Calculated properties

## monoclinic NiLaBaSbO6 [Cm], at 4 GPa
DFT-HSE06 results
maximum first-shell bond length around antimony: 1.988 Å
volume change: -2.534 %

## tetragonal SrCs2F4 [I4/mmm]
DFT-PBEsol results
remark: doubtful
direction-averaged hole mass m_h (harmonic mean): 3.643 mₑ

## Y6Ru4ZnCd [P4/mmm], at 1 GPa
BEEF-vdW results
N(E) within ~0.4 eV of E_F: 0.638 states/eV per atom

## Rb2Pb3Te5 [C2/m]
DFT-r2SCAN results
ΔE_f: -0.6 eV per atom

## monoclinic NiZr2GeSi [C2/m], -1.2% biaxial strain parallel to (001)
DFT-HSE06 results
calculated bandgap energy: 0.0 eV

## tetragonal UK2O4 [I4/mmm]
r2SCAN+D3(BJ) results
static dielectric constant κ: 12

## orthorhombic ordered Hf0.5Ti0.5WSi [Amm2]
MACE-MPA-0 (machine-learned potential) results
bulk modulus B: 229 GPa

## hexagonal Pd2Ge [P6_3/mmc]
DFT-PBEsol results
N(E) within ~0.2 eV of E_F: 0.513 states/eV per atom

## tetragonal Cu5Pt3 [P4mm]
SevenNet-l3i5 (machine-learned potential) results
V/N: 13 Å³ per atom

## α-CdUO4, +4.5% biaxial strain parallel to (0001)
mBEEF results
calculated E_g (direct): 2.282 eV

## Pb2BiNbO6 [C2/m]
LMBJ results
electron effective mass: 0.68 mₑ

## monoclinic Co6PdFe2 [C2/m]
HISS results
calculated bandgap energy: 0.0 eV

## cubic InPdZrMg [F-43m]
PET-OMat-S (machine-learned potential) results
V/N: 20 Å³ per atom

## rhombohedral NiBaS2O8 [R-3]
BLYP results
remark: doubtful: it includes the strain energy of another functional's geometry
ΔE_f: -1.6 eV per atom

## monoclinic Ca4Mg2As2BiSb [Cm], -0.5% [001] uniaxial strain
DFT-HSE06 results
calculated E_g (direct): 1.659 eV

## trigonal BiCdKBr6 [P312]
PET-OMAD-S (machine-learned potential) results
polycrystalline shear modulus in the Voigt-Reuss-Hill approximation: 4.20 GPa
aggregate Young's modulus Y (VRH): 11.32 GPa
elastic constant C11: 26.19 GPa
elastic constant C12: 15.25 GPa
elastic constant C13: 8.84 GPa
elastic constant C33: 10.62 GPa